DFT results

amorphous Sc0.9Zr0.1O1.55 on 4H-SiC was studied in DFT (r2SCAN) (remark: a learned potential made the glass), where its insulator density equals 3.889 g/cm³ and its insulator's optical permittivity equals 4.226.
Within DFT (r2SCAN), amorphous Ti0.9Sc0.1O1.95 on monolayer WSe2 (remark: a learned potential made the glass; this method failed its lab check) is found to have an insulator density of 3.324 g/cm³ and an insulator's optical permittivity of 4.482.
Within DFT (r2SCAN), amorphous Ti0.9Si0.1O2 on Si3Ge (remark: a learned potential made the glass; this method failed its lab check) is found to have an insulator density of 2.977 g/cm³ and an insulator's optical permittivity of 4.015.
amorphous Ti0.9Ta0.1O2.05 on InAlAs2 was studied in DFT (r2SCAN) (remark: a learned potential made the glass; this method failed its lab check), where its insulator density equals 3.659 g/cm³ and its insulator's optical permittivity equals 4.403.